First-principles data

Formula, Symmetry, Case, Functional, Remark, Result
TaAu5, P-62m, -, PET-OMat-S (machine-learned potential), -, Voigt–Reuss–Hill shear modulus 47.95 GPa; Hill Young's modulus E_H 131.2 GPa; elastic tensor component C11 260.3 GPa; elastic tensor component C12 140.3 GPa; elastic tensor component C13 112.1 GPa; elastic tensor component C33 240.5 GPa
Ga2SbP, "Pmc2_1, #26", on the lattice of Ga2AsP, GAM, -, Voigt–Reuss–Hill shear modulus 41.03 GPa; Hill Young's modulus E_H 107.3 GPa; Hill-averaged Poisson ratio 0.307; longitudinal wave velocity of the polycrystalline aggregate 5.255 km s⁻¹; v_t (polycrystal) 2.773 km s⁻¹
Pd8Ta, "I4/mmm, #139", -, SevenNet-0 (machine-learned potential), -, Voigt–Reuss–Hill shear modulus 40.61 GPa; Hill Young's modulus E_H 112.6 GPa; elastic tensor component C11 234.9 GPa; elastic tensor component C12 123.9 GPa; elastic tensor component C13 147.5 GPa; elastic tensor component C33 182.7 GPa
dilithium sulfide, "P6_3/mmc, #194", -, PBEsol+D3, -, Voigt–Reuss–Hill shear modulus 24.74 GPa; Hill Young's modulus E_H 61.90 GPa; E − E(Fm-3m) 194.5 meV per atom; Hill-averaged Poisson ratio 0.251; longitudinal wave velocity of the polycrystalline aggregate 6.646 km s⁻¹
Pd3Mn3Fe, "Cm, #8", -, PET-OMat-S (machine-learned potential), not the ground state, Voigt–Reuss–Hill shear modulus 46.28 GPa; Hill Young's modulus E_H 123.0 GPa; Hill-averaged Poisson ratio 0.329; longitudinal wave velocity of the polycrystalline aggregate 4.479 km s⁻¹; v_t (polycrystal) 2.264 km s⁻¹; Debye temperature (elastic) 312.1 K
Pt2TiSnSe8, "P2/m, #10", -, r2SCAN+rVV10, -, Voigt–Reuss–Hill shear modulus 20.09 GPa; Hill Young's modulus E_H 50.68 GPa; Hill-averaged Poisson ratio 0.261
GaInLa4N2, "P-6m2, #187", -, MACE-MPA-0 (machine-learned potential), -, Voigt–Reuss–Hill shear modulus 20.17 GPa; Hill Young's modulus E_H 53.46 GPa; elastic tensor component C11 71.04 GPa; elastic tensor component C12 39.24 GPa; elastic tensor component C13 37.73 GPa; elastic tensor component C33 89.52 GPa
Co4Mn2SiGe, "P4/mmm, #123", -, MACE-MPA-0 (machine-learned potential), -, Voigt–Reuss–Hill shear modulus 94.87 GPa; Hill Young's modulus E_H 244.8 GPa; elastic tensor component C11 354.3 GPa; elastic tensor component C12 63.27 GPa; elastic tensor component C13 163.6 GPa; elastic tensor component C33 259.3 GPa
LiBiO3, R3c, -, MACE-MPA-0 (machine-learned potential), -, Voigt–Reuss–Hill shear modulus 50.31 GPa; Hill Young's modulus E_H 124.9 GPa; elastic tensor component C11 143.3 GPa; elastic tensor component C12 41.23 GPa; elastic tensor component C13 50.02 GPa; elastic tensor component C33 155.3 GPa
NbCdZnN3, "Cm, #8", -, SevenNet-0+D3(BJ) (machine-learned potential), -, Voigt–Reuss–Hill shear modulus 36.02 GPa; Hill Young's modulus E_H 98.55 GPa; Hill-averaged Poisson ratio 0.368; longitudinal wave velocity of the polycrystalline aggregate 5.294 km s⁻¹; v_t (polycrystal) 2.421 km s⁻¹; Debye temperature (elastic) 336.4 K
ZnAc2O4, I4/mmm, -, PBEsol, -, Voigt–Reuss–Hill shear modulus 66.32 GPa; Hill Young's modulus E_H 173.0 GPa; elastic tensor component C11 243.5 GPa; elastic tensor component C12 91.15 GPa; elastic tensor component C13 103.6 GPa
Mg6TeSe5, "C2/m, #12", -, PET-OMat-S (machine-learned potential), -, Voigt–Reuss–Hill shear modulus 37.84 GPa; Hill Young's modulus E_H 92.65 GPa; Hill-averaged Poisson ratio 0.224; longitudinal wave velocity of the polycrystalline aggregate 5.016 km s⁻¹; v_t (polycrystal) 2.991 km s⁻¹; Debye temperature (elastic) 352.5 K
Al4Ga2ZnLa, "P4/mmm, #123", -, MACE-MPA-0 (machine-learned potential), -, Voigt–Reuss–Hill shear modulus 37.83 GPa; Hill Young's modulus E_H 95.99 GPa; elastic tensor component C11 108.5 GPa; elastic tensor component C12 37.27 GPa; elastic tensor component C13 54.62 GPa; elastic tensor component C33 117.0 GPa
TaZrK2N6, "Fm-3m, #225", -, MACE-MPA-0 (machine-learned potential), -, Voigt–Reuss–Hill shear modulus 36.17 GPa; Hill Young's modulus E_H 96.25 GPa; elastic tensor component C11 184.0 GPa; elastic tensor component C12 49.99 GPa; elastic tensor component C44 23.32 GPa; Hill-averaged Poisson ratio 0.331
Co2Cu4Al5In3, C2, -, PET-OMat-S (machine-learned potential), -, Voigt–Reuss–Hill shear modulus 49.96 GPa; Hill Young's modulus E_H 129.3 GPa; Hill-averaged Poisson ratio 0.294; longitudinal wave velocity of the polycrystalline aggregate 5.136 km s⁻¹; v_t (polycrystal) 2.776 km s⁻¹; Debye temperature (elastic) 369.4 K
MoZn4Cd2, I4/mmm, -, r²SCAN, -, Voigt–Reuss–Hill shear modulus 45.67 GPa; Hill Young's modulus E_H 118.3 GPa; elastic tensor component C11 171.8 GPa; elastic tensor component C12 39.03 GPa; elastic tensor component C13 79.44 GPa; elastic tensor component C33 128.6 GPa
Ti4Si2CN, P-3m1, -, MACE-MPA-0 (machine-learned potential), -, Voigt–Reuss–Hill shear modulus 109.9 GPa; Hill Young's modulus E_H 272.6 GPa; elastic tensor component C11 327.2 GPa; elastic tensor component C12 122.4 GPa; elastic tensor component C13 108.5 GPa; elastic tensor component C33 258.0 GPa
InCs2Cl5, "P4/mmm, #123", -, PET-OMat-S (machine-learned potential), -, Voigt–Reuss–Hill shear modulus 4.81 GPa; Hill Young's modulus E_H 12.39 GPa; elastic tensor component C11 16.51 GPa; elastic tensor component C12 1.82 GPa; elastic tensor component C13 5.60 GPa; elastic tensor component C33 36.61 GPa
Sn2Mg3Se2Te3, "C2/m, #12", -, MACE-MPA-0 (machine-learned potential), -, Voigt–Reuss–Hill shear modulus 22.41 GPa; Hill Young's modulus E_H 56.52 GPa; Hill-averaged Poisson ratio 0.261; longitudinal wave velocity of the polycrystalline aggregate 3.639 km s⁻¹; v_t (polycrystal) 2.070 km s⁻¹; Debye temperature (elastic) 228.3 K
PbHgLa, "P6_3mc, #186", -, PET-MAD-S 1.6 (machine-learned potential), doubtful: it relaxed to a cell whose proportions differ from the given one's by over 8%, Voigt–Reuss–Hill shear modulus 18.21 GPa; Hill Young's modulus E_H 48.78 GPa; elastic tensor component C11 83.50 GPa; elastic tensor component C12 48.91 GPa; elastic tensor component C13 42.26 GPa; elastic tensor component C33 49.13 GPa
RuNb7, "I4/mmm, #139", -, PET-OMat-S (machine-learned potential), -, Voigt–Reuss–Hill shear modulus 38.89 GPa; Hill Young's modulus E_H 109.2 GPa; elastic tensor component C11 237.2 GPa; elastic tensor component C12 189.3 GPa; elastic tensor component C13 141.7 GPa; elastic tensor component C33 279.8 GPa
Hg3BeSTe3, "Amm2, #38", -, PET-OMat-S (machine-learned potential), -, Voigt–Reuss–Hill shear modulus 16.89 GPa; Hill Young's modulus E_H 44.58 GPa; Hill-averaged Poisson ratio 0.319; longitudinal wave velocity of the polycrystalline aggregate 3.015 km s⁻¹; v_t (polycrystal) 1.554 km s⁻¹; Debye temperature (elastic) 165.9 K
trilithium vanadate, "I4/mmm, #139", on the lattice of Li3NbO4, PET-OMat-S (machine-learned potential), -, Voigt–Reuss–Hill shear modulus 65.59 GPa; Hill Young's modulus E_H 148.7 GPa; elastic tensor component C11 148.4 GPa; elastic tensor component C12 59.71 GPa; elastic tensor component C13 37.32 GPa; elastic tensor component C33 80.03 GPa
AlVTi5C3, "R3m, #160", -, PET-OMat-S (machine-learned potential), -, Voigt–Reuss–Hill shear modulus 81.64 GPa; Hill Young's modulus E_H 206.8 GPa; elastic tensor component C11 299.4 GPa; elastic tensor component C12 94.61 GPa; elastic tensor component C13 69.56 GPa; elastic tensor component C33 266.9 GPa
SnCd3SeTe3, "R3m, #160", -, MACE-MPA-0 (machine-learned potential), -, Voigt–Reuss–Hill shear modulus 16.94 GPa; Hill Young's modulus E_H 45.00 GPa; elastic tensor component C11 67.52 GPa; elastic tensor component C12 33.55 GPa; elastic tensor component C13 32.34 GPa; elastic tensor component C33 61.82 GPa
Sr2ZnPBi, "Cmc2_1, #36", -, PET-MAD-S 1.6+D3(BJ) (machine-learned potential), -, Voigt–Reuss–Hill shear modulus 25.73 GPa; Hill Young's modulus E_H 64.31 GPa; Hill-averaged Poisson ratio 0.249; longitudinal wave velocity of the polycrystalline aggregate 3.700 km s⁻¹; v_t (polycrystal) 2.138 km s⁻¹; Debye temperature (elastic) 231.7 K
MnNiSn4, P4/mmm, -, PET-OMat-S (machine-learned potential), not the ground state, Voigt–Reuss–Hill shear modulus 16.29 GPa; Hill Young's modulus E_H 43.84 GPa; elastic tensor component C11 74.59 GPa; elastic tensor component C12 50.80 GPa; elastic tensor component C13 20.07 GPa; elastic tensor component C33 94.33 GPa
AuBaP, "I-4m2, #119", -, HISS, -, Voigt–Reuss–Hill shear modulus 32.56 GPa; Hill Young's modulus E_H 83.50 GPa; elastic tensor component C11 108.2 GPa; elastic tensor component C12 43.18 GPa; elastic tensor component C13 34.23 GPa; elastic tensor component C33 136.5 GPa
Zr4GaSiC2, P-6m2, -, SevenNet-l3i5 (machine-learned potential), -, Voigt–Reuss–Hill shear modulus 71.13 GPa; Hill Young's modulus E_H 182.0 GPa; elastic tensor component C11 225.7 GPa; elastic tensor component C12 93.00 GPa; elastic tensor component C13 98.46 GPa; elastic tensor component C33 206.2 GPa
Co6CrW, "Pmm2, #25", -, PET-OMat-S (machine-learned potential), -, Voigt–Reuss–Hill shear modulus 124.7 GPa; Hill Young's modulus E_H 313.7 GPa; highest zone-center phonon frequency of the computed cell 323.8 1/cm; Hill-averaged Poisson ratio 0.258; longitudinal wave velocity of the polycrystalline aggregate 5.901 km s⁻¹; v_t (polycrystal) 3.369 km s⁻¹
In2Sr2Se5, "Ima2, #46", -, SevenNet-0 (machine-learned potential), -, Voigt–Reuss–Hill shear modulus 11.99 GPa; Hill Young's modulus E_H 32.32 GPa; Hill-averaged Poisson ratio 0.348; longitudinal wave velocity of the polycrystalline aggregate 3.275 km s⁻¹; v_t (polycrystal) 1.580 km s⁻¹; Debye temperature (elastic) 168.8 K
Hf2CuScN4, "Cmcm, #63", -, PET-OMat-S (machine-learned potential), -, Voigt–Reuss–Hill shear modulus 81.20 GPa; Hill Young's modulus E_H 212.6 GPa; Hill-averaged Poisson ratio 0.309; longitudinal wave velocity of the polycrystalline aggregate 5.621 km s⁻¹; v_t (polycrystal) 2.954 km s⁻¹; Debye temperature (elastic) 434.1 K